Simulation summary

LiNaNb2Se6 [Pmm2, no. 25] was studied in PBEsol, where its N(E) within ~0.2 eV of EF equals 0.168 states/eV per atom. Within vdW-DF3-opt1, As4Se3 (tetraarsenic triselenide) [R-3m, no. 166] is found to have a heat of formation of -0.09 eV per atom. Within r2SCAN, TiZn6Rh [Fm-3m] is found to have a heat of formation of -0.20 eV per atom. Hg4LaCd [P4/mmm] (on the lattice of Mg4LaCd) was studied in HSE06, where its lowest q = 0 optical phonon frequency ν_opt (minus sign if imaginary) equals 30.98 cm^-1. Within LDA, In2Ga5AlN8 [P3m1, no. 156] is found to have a calculated band-gap energy of 0.53 eV. Al2STe2 [Imm2, no. 44] was studied in M11, where its calculated band-gap energy equals 7.80 eV. W2TiSi2C5 [P3m1, no. 156] was studied in PBEsol, where its N(E) within ~0.2 eV of EF equals 0.493 states/eV per atom. Ba3SrCa2F6 [C2/m, no. 12] was studied in AM05 (remark: doubtful: it includes the strain energy of another functional's geometry), where its energy relative to the composition-weighted average of BaCaF2 and BaSrF2 in their R-3m forms equals 2.016 meV/atom.